{"compound": "bare Cu(111) versus amorphous SiO2 with 4.1 OH per nm²", "system": "initial uptake of isopropoxodimethylaluminium after the inhibitor acetylacetone (enol) (100 Pa; a layer with a one-molecule gap in each cell wherever it stays), precursor at 10 Pa", "method": "transition-state theory on optB88-vdW//r²SCAN+rVV10 (no better than guessing on published processes)", "remark": "r2SCAN+rVV10 missed its lab check on sticking probabilities; first steps on ideal surfaces, not a film's selectivity; one patch of a glass that a learned potential made; the limits are for a further step that takes 1 s or no time; the reference surface relaxed to a lower form; the slab has a lower form; this approach missed its lab check on selectivity; uptake on Cu(111) is rough; uptake on SiO2 may be too high", "lower limit of log10 of the uptake-rate ratio Cu(111)/SiO₂ at 350 °C": -1.3, "upper bound for the uptake rate on Cu(111) relative to that on SiO₂, as log10, at 350 °C": -0.2}